Simulation summary

SrPtIn$_{4}$ (Cmcm), interstitial H atom / r2SCAN meta-GGA / change in total magnetic moment of the cell on adding one H atom 0.00 μB
Ru$_{2}$P (Pnma), interstitial H atom / r2SCAN meta-GGA / change in total magnetic moment of the cell on adding one H atom 0.00 μB
V$_{3}$C$_{2}$ (Cmcm), interstitial H atom / r2SCAN meta-GGA / change in total magnetic moment of the cell on adding one H atom 0.00 μB / E$_{bind}$ (single H interstitial) -0.121 eV
SrPtGa (Pnma), interstitial H atom / r2SCAN meta-GGA / change in total magnetic moment of the cell on adding one H atom 0.00 μB
Er$_{3}$Mg$_{4}$ (I4/mmm), interstitial H atom / r2SCAN meta-GGA (remark: 4f moments left out) / change in total magnetic moment of the cell on adding one H atom 0.44 μB
CsPd5As3 (Cmcm), interstitial H / r2SCAN meta-GGA / change in total magnetic moment of the cell on adding one H atom 0.00 μB
CoB (Pnma), interstitial H / BEEF-vdW / change in total magnetic moment of the cell on adding one H atom 0.00 μB
BaMg$_{2}$ (P6$_{3}$/mmc), interstitial H atom / revTPSS / change in total magnetic moment of the cell on adding one H atom 0.00 μB
SrLaPt (Pnma), interstitial H / r2SCAN meta-GGA / change in total magnetic moment of the cell on adding one H atom 0.00 μB
La$_{3}$Ni$_{2}$Zn (P2$_{1}$/c), interstitial H atom / r2SCAN meta-GGA / change in total magnetic moment of the cell on adding one H atom 0.00 μB
TbTi2Ga4 (I4/mmm), H_i center / revTPSS (remark: 4f moments left out) / change in total magnetic moment of the cell on adding one H atom 0.00 μB
Mg$_{5}$Pd (P-62m), interstitial H atom / r2SCAN meta-GGA / change in total magnetic moment of the cell on adding one H atom 0.00 μB
Pd$_{14}$AgSb (P4/mmm), interstitial H atom / BEEF-vdW / change in total magnetic moment of the cell on adding one H atom 0.00 μB
Zr$_{5}$NbC$_{6}$ (C2/m), interstitial H atom / r2SCAN meta-GGA / change in total magnetic moment of the cell on adding one H atom 0.00 μB / E$_{bind}$ (single H interstitial) -0.961 eV
Mg$_{6}$AgTl (P-6m2), interstitial H atom / r2SCAN meta-GGA / change in total magnetic moment of the cell on adding one H atom 0.00 μB
Mg$_{5}$Pd$_{2}$ (P6$_{3}$/mmc), interstitial H atom / r2SCAN meta-GGA / change in total magnetic moment of the cell on adding one H atom 0.00 μB
LaMg2 (P63/mmc), interstitial H / r2SCAN meta-GGA / change in total magnetic moment of the cell on adding one H atom 0.00 μB